Within r2SCAN+rVV10, layered hexagonal (held flat) GaN with Mg on 16.7% of the cation sites and Nb on 8.33% of the cation sites (stress-free, one quasi-random Ga36Mg8Nb4N48 cell) is found to have a mean Bader charge on Ga atoms of 1.70 e, a mean Bader charge on Mg atoms of 1.71 e, a mean Bader charge on Nb atoms of 2.39 e and a mean Bader charge on N atoms of -1.76 e.